Within r²SCAN with HSE06 band edges, C on the O site in Rh2O3(II) (4c site (0, 0.55, 0.25)) (remark: further charges may be stable) is found to have a unpaired electrons (charge 0) of 0.00, a unpaired electrons (charge -1) of 1 and a unpaired electrons (charge -2) of 0.00. Within DFT-r2SCAN, polar orthorhombic ZrO2 is found to have a formation energy of -3.73 eV per atom. Experimentally, ZrO2 (phase not stated) has a formation enthalpy of -1086 kJ/mol (298 K, nonstoichiometric compound).